Computed values

crystal, symmetry, functional, result
Mg2BaSb2, P-3m1, hybrid DFT (HSE06), lattice thermal conductivity along the most conductive direction at room temperature from the Boltzmann transport equation with HSE06 6.27 W/(m·K)
ilmenite-type sodium metabismuthate, -, DFT (r2SCAN), heat of formation -1.28 eV per atom